Simulation summary

Na4Pd3IrO8 (space group C2/m) / r2SCAN / palladium 4d density of states at the Fermi energy per eV per palladium atom: 0.051 / iridium 5d density of states at the Fermi energy per eV per iridium atom: 0.52 / oxygen 2p density of states at the Fermi energy per eV per oxygen atom: 0.049
MnFeCoGa (space group Pmmm) / r2SCAN / hyperbolic bandwidth: 0.00 eV / average imaginary part of the interband relative permittivity (800–2500 nm): 43